At the MACE-MPA-0 (machine-learned potential) level, rhombohedral LuCuO$_{2}$ (R$\bar{3}$m) shows a bulk modulus of 130 GPa.
According to SevenNet-l3i5 (machine-learned potential), hexagonal ZrRhGa (P6$_{3}$/mmc) has a bulk modulus of 144 GPa.
At the DFT (LDA) level, trigonal Co$_{3}$CuInBi (P3m1) (remark: doubtful: the smearing may have much effect on the result) shows a total magnetic moment per atom of 0.03 μB/atom.
According to r²SCAN+D3(BJ), triclinic C$_{18}$H$_{12}$AuS$_{12}$ (P$\bar{1}$) has an electronic DOS in a window of about ±0.4 eV centered on the Fermi energy of 0.122 states/eV per atom.
According to mBEEF, NbGe2O6 (P-31m) has a ΔE$_{f}$ of -2.07 eV per atom.
According to r²SCAN+rVV10, orthorhombic WSe$_{2}$F$_{2}$ (Cmcm) has a D$_{calc}$ of 5.549 g/cm³, a c-axis lattice parameter of 7.812 Å and an avg. 1NN shell distance (Se site) of 2.243 Å.
At the r²SCAN+D3(BJ) level, CdBi2S4 (R-3m) shows an electron effective mass of 0.24 mₑ.
According to GFN1-xTB (tight binding), fcc Ti has a bulk modulus of 152 GPa. Experimentally, Ti (α (hcp), P63/mmc) has a bulk modulus of 108.4 GPa (293 K).
According to PET-MAD-S 1.6 (machine-learned potential), trigonal AlB$_{2}$N$_{2}$As (P3m1) has an atomic volume of 9.9 Å³ per atom.
At the DFT-PBEsol level, orthorhombic ZnSiN2 (Pna21) shows an onset energy of strong light absorption (abs. coeff. 10/μm) of 4.793 eV, an optical reflectance for 589 nm light of 16.45 %, a refractive index at 589 nm of 2.365, an imaginary refractive index (589 nm) of 0.000, a refractive index at 193 nm of 2.893 and an imaginary refractive index (193 nm) of 1.296. Measurements on ZnSiN2 (Pna21) find a refractive index of 2.179 (film, at 676.4 nm, in the basal plane, TE min guided mode, assumed to be n_x).
At the PBEsol+DMFT level, monoclinic NbSn$_{2}$S$_{2}$Se$_{4}$ (C2/m) shows a largest persistent d-electron local moment in the paramagnet of 0.179 μB, a highest instantaneous on-site magnetic moment of the d electrons of 1.684 μB and a quasiparticle mass enhancement of 1.118.
According to PET-MAD-S 1.6 (machine-learned potential), cubic NbW$_{2}$ (Fd$\bar{3}$m) has a G$_{H}$ of 111.2 GPa, a VRH-averaged elastic modulus E of 286.9 GPa, a C$_{11}$ of 344.7 GPa, a C$_{12}$ of 170.0 GPa, a C$_{44}$ of 130.6 GPa and a polycrystalline Poisson's ratio ν (Hill average) of 0.290.